Computed values

Within LDA on r2SCAN geometries, slip by 1/2[1-10] on (111) in ZrN (Fm-3m) (remark: not checked against measurements) is found to have a γ<sub>usf</sub>, relaxed parallel as well as perpendicular to the slip plane of 1688 mJ/m². Within HSE06 on r2SCAN geometries, shear displacement of 1/6[11-2] across the (111) slip plane in CdTe (F-43m) (glide set, 3% normal extension of the slip plane, enthalpy-type fault energy at the fixed normal stress this strain produces) (remark: not checked against measurements) is found to have an unstable stacking fault energy γ<sub>usf</sub> with relaxation only normal to the slip plane of 426 mJ/m² and a GSFE at full slip (normal relaxation only) of 9.0 mJ/m². Within RPBE on r2SCAN geometries, slip by 1/2[1-10] on (111) in PtAl2 (Fm-3m) (between atomic planes 1.71 Å apart) (remark: not checked against measurements) is found to have an unstable stacking fault energy γ<sub>usf</sub> with relaxation only normal to the slip plane of 1202 mJ/m². Within r²SCAN, shear displacement of 1/2[1-10] across the (111) slip plane in CoSi<sub>2</sub> (Fm-3m) (slip between atomic layers 1.54 Å apart, 3% compression along the plane normal, energies as enthalpies at fixed normal stress) (remark: not checked against measurements) is found to have an unstable stacking fault energy γ<sub>usf</sub> with relaxation only normal to the slip plane of 1875 mJ/m², a u<sub>max</sub>/u<sub>slip</sub> on the γ-line, with relaxation only perpendicular to the slip plane of 0.5 and a peak restoring shear stress from the GSFE curve, normal-only relaxation of 19.73 GPa. Slip by 1/3[-12-10] on (10-10) in Ru (P63/mmc) (under 2% tensile biaxial strain in the plane) was studied in r²SCAN (remark: not checked against measurements), where its γ<sub>usf</sub>, relaxed parallel as well as perpendicular to the slip plane equals 1196 mJ/m² and its u<sub>max</sub>/u<sub>slip</sub> on the γ-line, relaxed both normal to the plane and sideways equals 0.34. Within LDA on r2SCAN geometries, slip by 1/2[1-10] on (111) in BAs (F-43m) (in the shuffle set, with 2×10²⁰ free holes per cm³) (remark: not checked against measurements) is found to have a γ<sub>usf</sub>, relaxed parallel as well as perpendicular to the slip plane of 2801 mJ/m². Within r²SCAN, shear displacement of 1/2[11-1] across the (112) slip plane in NiGa (Pm-3m) (remark: not checked against measurements; the energy rises all the way to the end) is found to have an unstable stacking fault energy γ<sub>usf</sub> with relaxation only normal to the slip plane of 725 mJ/m² and a u<sub>max</sub>/u<sub>slip</sub> on the γ-line, with relaxation only perpendicular to the slip plane of 1. Shear displacement of 1/3[-1-123] across the (11-22) slip plane in Y (P6<sub>3</sub>/mmc) was studied in LDA on r2SCAN geometries (remark: not checked against measurements), where its γ<sub>usf</sub>, relaxed parallel as well as perpendicular to the slip plane equals 534 mJ/m². Within LDA on r2SCAN geometries, glide by [001] on the (110) slip plane of RuAl (Pm-3m) (3% compressive strain normal to the plane, including the work done against the constant normal stress) (remark: not checked against measurements) is found to have an unstable stacking fault energy γ<sub>usf</sub> with relaxation only normal to the slip plane of 1602 mJ/m². Shear displacement of 1/6[11-2] across the (111) slip plane in InSb (F-43m) (twinning-type slip in the glide set, adjacent to an intrinsic stacking fault) was studied in HSE06 on r2SCAN geometries (remark: not checked against measurements; the cell has little or no gap), where its unstable stacking fault energy γ<sub>usf</sub> relative to the perfect crystal, relaxed only along the fault normal equals 943 mJ/m² and its generalized stacking fault energy (GSFE) at the end of the slip path, referenced to the perfect crystal, relaxed only normal to the fault plane equals 34.7 mJ/m². Shear displacement of 1/3[-12-10] across the (10-10) slip plane in GaN (P6<sub>3</sub>mc) (interlayer gap 1.82 Å at the cut, equibiaxial tensile strain of 2% within the slip plane) was studied in r²SCAN (remark: not checked against measurements), where its γ<sub>usf</sub>, relaxed parallel as well as perpendicular to the slip plane equals 2606 mJ/m² and its u<sub>max</sub>/u<sub>slip</sub> on the γ-line, relaxed both normal to the plane and sideways equals 0.5. Glide by [100] on the (001) slip plane of TiSi<sub>2</sub> (Cmcm) (glide plane in the 1.78 Å interlayer gap, a the shortest and b the longest lattice vector) was studied in PBEsol on r2SCAN geometries (remark: not checked against measurements), where its γ<sub>usf</sub>, relaxed parallel as well as perpendicular to the slip plane equals 1484 mJ/m².